Q: What does r2SCAN give for the (001) MoCrSi2 surface (P21) (4.7 Å thick)?
A: The surface energy σ is 2.21 J/m^2.

Q: What does SevenNet-l3i5 (machine-learned potential) give for neutral O at an interstitial site (O_i) in GeSi7 (P-4m2) (Si-rich chemical potentials, 32 atoms per supercell, biaxial ε∥ = -3% in (001))?
A: The E_form is -1.76 eV.

Task: estimate the PBE result for CrNb2CN2 (Immm).
Answer: net magnetic moment μ 0.36 μB/atom

Task: estimate the PBEsol result for SnSi2 (I4/mmm).
Answer: unit-cell parameter a 3.335 angstrom, c 10.18 angstrom, volumetric mass density 5.128 g/cm3, mean nearest-neighbour distance 2.667 angstrom and shortest interatomic distance d_min 2.512 angstrom